r2SCAN gives K3InBr3Cl (Pm-3m) a heat of formation of -1.7 eV atom⁻¹.
optB86b-vdW gives H2POI3 (Cm, No. 8) a computed band gap of 1.8 eV.
r2SCAN gives LaNi4Cu2Ge2 (Cmcm, No. 63) a total magnetic moment per atom of 0.0 μB/atom.
r2SCAN, harmonic predicts that Ho2NiAl3 (R-3m) (element: Ni) has a square root of the one-axis MSD of nickel atoms at 298 K calculated with the r²SCAN functional of 0.101 Å.
G0W0 with the Bethe-Salpeter equation (from r2SCAN) predicts that Cs3Ca3H2Br7 (P4/mmm, No. 123) has a computed optical band gap (G0W0-BSE) of 5.55 eV, a lowest zero-momentum exciton energy EX (G0W0/BSE) of 5.55 eV and a computed Eb of the optical-gap exciton of 1.01 eV.
r2SCAN predicts that PbScO2F (Imma) has a mass density of 7.23 g/cm³, an energy relative to the most stable decomposition products of 56 meV per atom and an atomisation energy per atom of 5.58 eV atom⁻¹.
r2SCAN predicts that RbAl3F10 (P4/mbm, No. 127) has a heat of formation of -3.8 eV atom⁻¹.
r2SCAN gives LuMnSi (Pnma, No. 62) a mass density of 8.00 g/cm³, an energy relative to the most stable decomposition products of -31 meV per atom, an atomisation energy per atom of 4.73 eV atom⁻¹ and a DOS at the Fermi level of 0.69 per eV per atom.
r2SCAN+DMFT on the frontier bands at 600 K, paramagnetic predicts that Ca2RuO3Cl (Pc, No. 7) (bands: r2scan, kelvin: 600) has a single-axis long-lived local moment of the paramagnetic phase with the frontier bands treated in DMFT of 0.9 μ_B and an instantaneous local magnetic moment along one axis from DMFT on the frontier bands of 1 μ_B.
r2SCAN+U gives AcCrO3 (Pm-3m) a heat of formation of -3.2 eV atom⁻¹.
r2SCAN+rVV10 gives BiCrCl6 (P-31c, No. 163) a maximum on-site magnetic moment of 2.69 μ_B, a saturation magnetisation μ_0M_s of 0.00 T and an energy of the lowest non-ferromagnetic order relative to the ferromagnetic state of -1 meV per magnetic atom.
PBE predicts that epsilon-GaSe has a computed Eg^dir of 1.37 eV. Experimentally, GaSe (P-6m2) has a smallest direct gap of 2.13 eV (ε, single crystal, 4.2 K, magneto-optical absorption).